Calculated properties

With r2SCAN+rVV10, we obtain for a (11-2) slab of BaZr(AsO4)2 (C2/m, no. 12) an E_surf of 0.8 J m⁻². Calculations on a (11-20) slab of gallium monosulfide (R3m, no. 160) with r2SCAN+D4 yield an E_surf of 1.0 J m⁻². With r2SCAN, we obtain for a (110) slab of kesterite Cu2BeSnS4 an E_surf of 0.9 J m⁻². Calculations on the (101) surface of Li2MgZrO4 (I-4m2) with r2SCAN yield an E_surf of 1.1 J m⁻². With r2SCAN, we obtain for the (201) surface of ZrMn4Si2 (P42/mnm) an E_surf of 2.0 J m⁻². With r2SCAN+rVV10, we obtain for a (111) slab of Cu2ZnGeTe2S2 (C2, no. 5) (remark: may be polar) an E_surf of 0.6 J m⁻². With r2SCAN+rVV10, we obtain for a (001) slab of Tl3ScSe3 (P2_1/m, no. 11) an E_surf of 0.2 J m⁻². With r2SCAN, we obtain for a (10-11) slab of AlTi2V2N3 (P6_3/mmc, no. 194) an E_surf of 2.0 J m⁻².